{"formula": "Ga2Mg2O5", "sg": "P63/mmc", "xc": "RS-DDH", "calculated Eg^dir [eV]": 5.040, "optical transition energy (median) [eV]": 12.44}
{"formula": "GaIn2Se2S", "sg": "P3m1", "case": "at a pressure of 1.5 GPa", "xc": "GLLB-SC", "calculated Eg^dir [eV]": 1.275}
{"formula": "VS2H", "sg": "R3m", "case": "uniaxially strained by +2% along [1-100]", "xc": "rVV10", "remark": "doubtful", "effective mass of electrons [m0]": 1.15}
{"formula": "Ag4TiMg", "sg": "Cmmm", "case": "uniaxially strained by +1.5% along [100]", "xc": "SCAN+rVV10", "average DOS within approximately ±0.2 eV of the Fermi level [states/eV per atom]": 0.436}
{"formula": "RuLi5O4", "sg": "C2/m", "xc": "DFT (r2SCAN)", "⟨d⟩ from the Ru site to its 4 NNs [angstrom]": 1.958}
{"formula": "AgNCO", "sg": "R3m", "xc": "AFQMC", "E_coh [eV per atom]": 4.688}
{"formula": "InTi2Ge", "sg": "P4/mmm", "xc": "MS1", "average DOS within approximately ±0.2 eV of the Fermi level [states/eV per atom]": 0.452, "mean Fermi velocity ⟨vF⟩ [10⁵ m/s]": 4.143}
{"formula": "Zr2TiC2", "sg": "Immm", "xc": "hybrid DFT (HSE06)", "lowest optical phonon frequency at Γ (imaginary shown as negative) [cm-1]": 210.8}
{"formula": "BiAg2SbO4", "sg": "C2", "case": "constrained to the K2BiSbO4 lattice", "xc": "r2SCAN+D3(BJ)", "effective mass of electrons [m0]": 0.67}
{"formula": "Ag4MgAs2", "sg": "R-3m", "xc": "MS-PBEl", "remark": "doubtful: it includes the strain energy of another functional's geometry", "formation energy per atom [eV per atom]": -0.08}
{"formula": "Pd2Te3", "sg": "R-3m", "xc": "DFT (LDA)", "V/N [Å3/atom]": 22.9}
{"formula": "TiAlLiSe4", "sg": "I-4", "xc": "SevenNet-l3i5+D3(BJ) (machine-learned potential)", "remark": "without LO-TO splitting", "highest optical phonon frequency at Γ [cm-1]": 359}
{"formula": "CoPtAl2", "sg": "P21", "case": "+0.75% uniaxial strain along [100]", "xc": "PBEsol+DMFT", "largest local d moment surviving at long times in the paramagnet [Bohr magnetons]": 0.415, "largest instantaneous d-shell moment m_inst [Bohr magnetons]": 1.386, "quasi-particle mass in units of the bare band mass": 1.555}
{"formula": "Al3In3As4Sb2", "sg": "Cm", "xc": "DFT (r2SCAN)", "hole effective mass (harmonic mean over directions) [m0]": 0.177}
{"formula": "TlVF8", "sg": "Amm2", "case": "+2% uniaxial strain along [001], other dimensions held", "xc": "rSCAN", "calculated Eg^dir [eV]": 2.647}
{"formula": "GeAs2S2Te2", "sg": "Pmm2", "xc": "DFT (LDA)", "average DOS within approximately ±0.4 eV of the Fermi level [states/eV per atom]": 0.299}
{"formula": "CoSc2O", "sg": "R-3m", "xc": "HSEsol", "calculated band gap [eV]": 0.00}
{"formula": "Sn4HfS4Se6", "sg": "P3m1", "xc": "r2SCAN+D3(BJ)", "hole effective mass (harmonic mean over directions) [m0]": 0.586, "optical transition energy (median) [eV]": 4.992}
{"formula": "Zn3HgSe2Te2", "sg": "R3m", "xc": "Stillinger-Weber (force field)", "C44 [GPa]": 23.40, "VRH Poisson's ratio": 0.332, "speed of sound (longitudinal, polycrystalline) [km/s]": 3.982, "transverse elastic wave velocity in the polycrystal [km/s]": 1.997, "Debye temperature derived from elastic moduli [K]": 223.4}
{"formula": "CdBa2As2", "sg": "Ibam", "xc": "hybrid DFT (HSE06)", "a-axis lattice constant [angstrom]": 7.210, "b lattice parameter [angstrom]": 13.51, "unit-cell edge length c [angstrom]": 6.729, "density [g cm⁻³]": 5.441, "average nearest-neighbor distance ⟨dNN⟩ [angstrom]": 2.999, "distance from cadmium to the closest atom in its first coordination shell [angstrom]": 2.763}
{"formula": "W7Ti2", "sg": "P-3m1", "case": "uniaxially strained by +2.4% along [1-100]", "xc": "EAM (force field)", "strain energy [meV/atom]": 9.061, "axial stress under uniaxial loading (tensile positive) [GPa]": 7.305}
{"formula": "C49 ZrSi2", "case": "uniaxially strained by +1.5% along [100]", "expt.": "unstrained ZrSi2 (Cmcm): refractive index 3.544", "xc": "MVS", "R(589 nm) [%]": 52.12, "index of refraction at 589 nm": 4.054, "optical extinction coefficient at a wavelength of 589 nm": 2.886, "index of refraction at 193 nm": 1.919, "optical extinction coefficient at a wavelength of 193 nm": 2.782}
{"formula": "Cu2Fe", "sg": "P21/m", "case": "under +3% shear between [100] and [010]", "xc": "DFT (PBEsol)", "remark": "not the ground state", "average nearest-neighbor distance ⟨dNN⟩ [angstrom]": 2.485, "distance from copper to the closest atom in its first coordination shell [angstrom]": 2.495, "distance from copper to the furthest atom in its first coordination sphere [angstrom]": 2.596}
{"formula": "MnCaSb2", "sg": "P4/nmm", "case": "+3% equibiaxial strain in (001), other strain components zero", "xc": "DFT (r2SCAN)", "magnetic moment per atom [Bohr magnetons per atom]": 0.00}